First-principles data

With r²SCAN+rVV10, we obtain for tetragonal AgGaTe₂ (101) on top of tetragonal AgInSe₂ (101), fit 2 (remark: not checked against measurements) a valence-band edge of the film above that of the substrate of 0.53 eV and a conduction-band edge of the film above that of the substrate of 0.80 eV.
With HSE06 with spin–orbit coupling, we obtain for In0.125Ga0.875Sb/Al0.5625Ga0.4375Sb on In0.125Ga0.875Sb(001) a conduction-band edge of the second layer above that of the first layer of 0.537 eV, a valence-band edge of the first layer above that of the second layer of 0.263 eV, a calculated bandgap of the first layer of 0.416 eV and a calculated bandgap of the second layer of 1.216 eV.
With r2SCAN, we obtain for an interstitial O atom at the Si₀.₅Ge₀.₅-on-Si(110) interface (areal density 1.19 × 10¹⁴ cm⁻²) (remark: the alloy is an ordered stand-in) an energy of an interstitial in Si away from the interface, relative to the main interface site of 0.19 eV, an E(interstitial at interface) − E(main interface site) of 0.00 eV and an interstitial energy in the Si₀.₅Ge₀.₅ interior with respect to the main interface site of -0.02 eV.
Calculations on the monoclinic Pd₇Se₂ (001)/orthorhombic InVO₄ (011) interface with r²SCAN+rVV10 yield a shortest nearest-neighbor distance across the interface of 2.14 Å and an interface dipole potential of -0.88 eV.
With r²SCAN+rVV10 with HSE06 band edges, we obtain for tetragonal BaO₂ (110) on top of tetragonal Sr₄As₂O (110) a valence-band edge of the film above that of the substrate of -2.94 eV and a conduction-band edge of the film above that of the substrate of -0.83 eV.
Calculations on largely disordered Sr3Cd on amorphous Al2O3 with r²SCAN with HSE06 band edges (remark: a learned potential made the glass; doubtful) yield a φBp of 5.407 eV.
Calculations on a crystalline TiV gate on a-ZrO₂ with r2SCAN (remark: a learned potential made the glass; this method failed its lab check) yield an EWF of 3.626 eV.
With HSE06, we obtain for cubic BeTe (110) on top of tetragonal ZnSiAs₂ (110), fit 3 (remark: this method missed its lab check) a valence-band edge of the film above that of the substrate of -0.04 eV and a conduction-band edge of the film above that of the substrate of 0.65 eV.
Calculations on the tetragonal CdSiAs₂ (110)/cubic YN (100) interface with r²SCAN+rVV10 yield a work per unit area to separate the interface into two free surfaces of 0.87 J m⁻², a shortest nearest-neighbor distance across the interface of 1.74 Å and an interface dipole potential of 1.98 eV.
With r²SCAN+rVV10 with HSE06 band edges, we obtain for trigonal SiTe₂ (10-10)/cubic CdSe (110) (remark: this method failed a lab check: a barrier's change between two metals on one substrate) a φBn of 0.41 eV and a φBp of 0.98 eV.
Calculations on the cubic Pd (100)/cubic Co (100) interface with r²SCAN+rVV10 yield a work per unit area to separate the interface into two free surfaces of 4.30 J m⁻², a shortest nearest-neighbor distance across the interface of 2.46 Å and a work function of the film minus that of the substrate of 0.68 eV.
With r²SCAN+rVV10, we obtain for Rh (111) deposited on polar orthorhombic hafnia-type HfO₂ (100) (remark: this method failed a lab check: a work of adhesion's change between two substrates) a reversible work per unit area to separate the interface into two free surfaces of 1.62 J m⁻², a min(W_sep, 2γ_metal) of 1.62 J m⁻² and a wetting angle of 113 deg.